Compound	Space group	Theory	Remark	Maximum zone-center phonon frequency (no LO-TO splitting) [cm^-1]
La3Y2LuSb3Bi3	Cm	MACE-MPA-0 (machine-learned potential)	without LO-TO splitting	152
CaMg3Se4	Cm	r²SCAN	without LO-TO splitting	303